{"compound": "monoclinic hafnium(IV) oxide", "space_group": "P2₁/c, no. 14", "system": "Al_Hf-Al_Hf pair, charge -1, spin 1/2, about C1 symmetry, nucleus: Hf with 7 O at 2.09 to 2.24 Å, 3.38 Å from the atom with the most spin", "method": "r²SCAN on HSE06 geometries", "remark": "this charge is never the stable one; the isotropic part lacks core polarization", "isotropic hyperfine coupling constant of ¹⁷⁷Hf [MHz]": -5.37, "dipolar ¹⁷⁷Hf hyperfine coupling constant T (A∥ = a_iso + 2T) [MHz]": -0.23}